DFT results

When the etch step *AlCl2 + HCl(g) → *AlCl2-Cl + H (on 1 O) (HCl splitting its H-Cl bond; once the site has reacted with 2 HCl) on amorphous-phase Al$_2$O$_3$ with a clean, unfunctionalized surface (at a site with one Al that starts bonded to O at 1.84, O at 1.87, O at 1.90, Cl at 2.12 and Cl at 2.39 Å, 1.11 nm² cell) is calculated with r2SCAN+rVV10 (remark: one patch of a glass that a learned potential made), the newly formed Al–Cl bond distance in the product state is 2.30 Å.